Ru2Ag2Co (R3m), parallel spin configuration
functional: WC
density of states within about 0.4 eV of the Fermi energy: 0.936 states/eV per atom
spin polarisation near the Fermi level: -19.49 %
largest atomic spin magnetic moment: 1.638 μ_B

VW3S4Te4 (Pm)
functional: SOGGA
remark: doubtful: it includes the strain energy of another functional's geometry
formation energy from the elements: -0.49 eV/atom